Computed values

| crystal | space group | theory | result |
|---|---|---|---|
| Sn5Te4Se | #87 | r2SCAN+rVV10 | K_0 48 GPa |
| PtHfS4 | #164 | G0W0 from r2SCAN (with r2SCAN's spin-orbit coupling added) | calculated direct QP gap (G₀W₀+SOC) 2.20 eV; calculated energy difference between the lowest direct and fundamental quasiparticle gaps (G₀W₀ including spin–orbit coupling) 0.64 eV |